First-principles data

Task: estimate the r²SCAN result for a (011̄2) slab of SrCa₂Ag₂Al₇ (R3̄m) (AgAl₂-terminated, with Ca beneath).
Answer: surface energy 0.99 J/m2

Q: What does HSE06 give for the Si_Ga defect in GaAl₃As₄ (P4̄3m)?
A: The transition level above valence band (+1/0) is 1.88 eV and the transition level below conduction band (+1/0) is 0.02 eV.

Task: estimate the r2SCAN+rVV10 result for a (101) slab of AgIn₃As₂Se₂ (P4̄m2) (As-terminated, with In and Se beneath).
Answer: work function 5.55 eV

Q: What does r2SCAN with HSE06 band edges give for the B_Si defect in Si₂(CN₂)N₂ (Aea2) (remark: further charges may be stable)?
A: The transition level above valence band (0/-1) is 1.77 eV and the transition level below conduction band (0/-1) is 4.00 eV.

Q: What does r²SCAN give for a (110) slab of L12 HfAl₃ (HfAl-terminated, with 2 Al beneath)?
A: The work function is 4.08 eV.

Q: What does r²SCAN give for C_O-Naᵢ in alpha-quartz SiO₂ (P3₂21) (remark: C_O–Na_i(+1) is lower with its parts further apart)?
A: The binding energy (positive if they attract) (C_O(0) + Na_i(+1) → C_O–Na_i(+1)) is -0.07 eV.

Q: What does HSE06 give for a (0001) slab of K₃NaP₂O₆F₂ (P3̄m1) (terminated by half a layer of K, with F beneath, from the bulk band edges)?
A: The electron affinity is -0.54 eV.

Q: What does r2SCAN with HSE06 band edges give for the Tm_Sr defect in double perovskite Sr₂ScSbO₆ (P2₁/c) (remark: further charges may be stable; 4f levels left out)?
A: The transition level above valence band (+1/-1) is 4.56 eV and the transition level below conduction band (+1/-1) is 1.14 eV.

Q: What does r²SCAN give for KPa(AsO4)2 (P-3m1)?
A: The nearest neighbours (As–O) is 1.62 Å, the nearest neighbours (Pa–O) is 2.15 Å and the nearest neighbours (K–O) is 2.97 Å.

Q: What does r2SCAN+rVV10 give for MoO₂Br₂ (Cc)?
A: The exfoliation energy is 14.2 meV/Å², the exfoliation energy is 42 meV/atom, the layer ionisation energy is 7.26 eV and the layer electron affinity is 5.67 eV.

Task: estimate the r²SCAN result for Cl on O's site next to a vacancy of Cu in Cu2O (Pn-3m).
Answer: binding energy (positive if they attract) (Cl_O(+1) + v_Cu(-1) → Cl_O–v_Cu(0)) 1.78 eV and binding energy (positive if they attract) (Cl_O(0) + v_Cu(-1) → Cl_O–v_Cu(-1)) 1.02 eV

Q: What does r2SCAN with HSE06 band edges give for a vanadium dopant on a Zn site in CdZnGe₂P₄ (I4̄) (remark: further charges may be stable)?
A: The unpaired electrons (charge +1) is 2 and the unpaired electrons (charge 0) is 3.